DFT results

1. amorphous Ga-Zn oxide (Ga:Zn = 1:1), Ga atom (with a share of the trapped electrons; neighbours O at 1.91, 1.92 and 1.99 Å; nearest metal Zn at 2.53 Å; 1.58 Å from the defect) at an O vacancy with one H 2.5 Å away (charge -1; as H on metal; the missing O was bonded to 1 Ga and 2 Zn; the metals nearest to the vacant site are Ga at 1.6 Å, Zn at 1.7 Å, Zn at 2.2 Å, Ga at 2.9 Å and Ga at 3.3 Å): r2SCAN meta-GGA (remark: a learned potential made the glass; metals trap two of the electrons) excess s-electron population in the atomic sphere over that of the same atom in the absence of the defect 0.10
2. a-InGaZnO (In:Ga:Zn = 10:1:1), In atom (with a share of the trapped electrons; neighbours O at 2.07, 2.15 and 2.34 Å; H at 2.00 Å; nearest metal In at 2.92 Å; 1.66 Å from the defect) at an O vacancy with one H 2.1 Å away (charge -1; as H on metal; the missing O was bonded to 3 In and 1 Zn; the metals nearest to the vacant site are In at 1.6 Å, In at 1.8 Å, Zn at 2.4 Å, In at 2.8 Å and In at 3.5 Å): r2SCAN meta-GGA (remark: a learned potential made the glass; it may ionize in a larger cell; metals trap two of the electrons, and in HSE06 such forms are almost never as stable as charge +1) excess s-electron population in the atomic sphere over that of the same atom in the absence of the defect 0.09
3. a-InGaZnO (In:Ga:Zn = 3:1:1), Zn atom (with a share of the trapped electrons; neighbours O at 1.94, 2.10 and 2.41 Å; nearest metal Ga at 2.43 Å; 2.78 Å from the defect) at interstitial H (charge -1; as a hydroxyl; nearest metals In at 2.6 Å, Zn at 2.8 Å, In at 2.8 Å, In at 2.9 Å and In at 3.0 Å): r2SCAN meta-GGA (remark: a learned potential made the glass; it may ionize in a larger cell; metals trap two of the electrons, and in HSE06 such forms are almost never as stable as charge +1; includes a lasting rearrangement of the glass) excess s-electron population in the atomic sphere over that of the same atom in the absence of the defect 0.11
4. amorphous In-Ga oxide (In:Ga = 1:2), Ga atom (with a share of the trapped electrons; neighbours O at 1.87, 1.97 and 1.99 Å; nearest metal Ga at 2.67 Å; 1.71 Å from the defect) at an O vacancy (charge 0; the missing O was bonded to 3 Ga; nearest metals Ga at 1.6 Å, Ga at 1.7 Å, Ga at 2.3 Å, Ga at 2.9 Å and Ga at 3.1 Å): r2SCAN meta-GGA (remark: a learned potential made the glass) excess s-electron population in the atomic sphere over that of the same atom in the absence of the defect 0.09